DFT results

Substitutional Pb on the Si site at the Lomer dislocation core in silicon (Fd-3m) (Burgers vector 1/2⟨110⟩, line along ⟨110⟩, glide plane (001), core structure: 5/7 ring, one defect per 15.4 Å of line) was studied in HSE06 on r2SCAN geometries (remark: the same calculation in r2SCAN missed its lab check; the crystal between the cell's cores is strongly sheared), where its Eb to the dislocation (q = 0, Eb > 0 attractive) equals 1.23 eV.